At the r2SCAN level, a vacancy–vacancy defect pair (V_O–V_O) in ZrHfO4 (Pc) (two O sites: 2 Hf + 1 Zr at d̄ = 2.11 Å, and 2 Hf + 2 Zr at d̄ = 2.19 Å, M = 0 μB (q = +2), 1 μB (q = +1)) (remark: a lower electronic state was found; other motions may carry the capture; the host also self-traps holes; such barriers missed their lab check, and real ones can be far lower) shows a hole capture barrier from Marcus theory (initial charge state +1) of 0.83 eV.
At the HSE06 level, a nickel–selenium defect pair (Ni_i–Se_Si) in diamond cubic Si (N↑ − N↓ equivalent to 1 μB at q = +1 and 0 μB at q = 0) (remark: such barriers missed their lab check, and real ones can be far lower) shows a ΔE_b for e⁻ capture (Marcus), initial charge state +1 of 0.44 eV.